Simulation summary

Ti2Ni4GaAl (space group P4/mmm) / r2SCAN / ε_1 at 633 nm 12 / imaginary permittivity ε″ at 633 nm 17
LaAuSi (space group I-4m2) / HSE06 / theoretical energy band gap 0.00 eV
Ga2CaCl8 (space group C2/m, monoclinic) / r²SCAN + SOC / magnitude of the valence-band spin splitting 0.00 meV / valence-band spin-splitting strength α_v 0.00 eV Å / spin-orbit-induced spin splitting in the conduction band 0.00 meV / spin-splitting strength α in the conduction band 0.00 eV Å
K3EuSi3O8(OH)2 (space group Pnma) / HSE06 / theoretical min. direct gap 4.13 eV
AlGa7Ba2 (space group P-4m2, tetragonal) / r2SCAN / average Ba Bader charge 1.20 e / average Ga Bader charge -0.45 e / average Al Bader charge 0.74 e
Ra2BiAmO6 (space group C2/m) / HSE06 / theoretical min. direct gap 1.47 eV
IrBiBa2O6 (space group Fm-3m, cubic) / r2SCAN / unscreened Drude plasma energy 0.87 eV / lowest plasmon excitation energy 0.72 eV / optical transparency window width ΔE above the plasmon 1.58 eV / solar absorptance α_s (opaque) 77 % / VLT (10 nm film) 75 % / average interband ε₂ between 800 and 2500 nm 0.69
W5N6 (space group P63/mcm, hexagonal) / r2SCAN / absorptive part of the interband relative permittivity at 3 eV 9.2 / absorptive part of the interband relative permittivity at 5 eV 11
PuPO4 (space group P21/c) / r²SCAN+U / unsigned on-site spin magnetic moment (Pu, w/ SOC) 4.35 μB
LaTiIr2Ga (space group I-4m2) / r2SCAN (remark: metallic, and in good metals electrons carry most of the heat) / κ_e (Wiedemann–Franz, 300 K) 12 W m⁻¹ K⁻¹ / Pugh's ratio B/G 7.43 / speed of sound (longitudinal) 3.92 km s⁻¹ / sound velocity v_T (shear mode) 1.32 km s⁻¹ / mean sound velocity v_m 1.50 km s⁻¹ / θ_D 167 K / minimum lattice thermal conductivity κ_min 0.51 W m⁻¹ K⁻¹
Sr2H3I (space group P-3m1, trigonal) / r²SCAN shifted to the HSE06 gap / lowest photon energy with direct absorption coefficient α_dir ≥ 1 μm⁻¹ 3.59 eV / theoretical excess of the optical onset over the energy gap 0.60 eV / lowest photon energy with direct absorption coefficient α_dir ≥ 10 μm⁻¹ 3.88 eV / α_dir(589 nm) 0.00 per μm / photovoltaic efficiency limit of a 0.5 μm film from direct optical transitions 0.7 %
CsCd(NO2)3 (space group R3) / HSE06 / theoretical energy band gap 4.26 eV
Bi4InPd15 (space group P4/mmm, tetragonal) / r2SCAN / formation enthalpy -0.28 eV per atom
NiZr2N2 (space group I4/mmm) / r2SCAN / optical reflectivity R at 450 nm 33 % / optical reflectivity R at 550 nm 36 % / optical reflectivity R at 633 nm 36 % / optical reflectivity R at 650 nm 36 %
Fe6MgLa12 (space group Im-3, cubic) / r2SCAN / average La Bader charge 0.72 e / average Mg Bader charge -1.00 e / average Fe Bader charge -1.21 e
CeTlNa2I6 (space group R3, rhombohedral) / r²SCAN+U / V/N 43.1 A^3/atom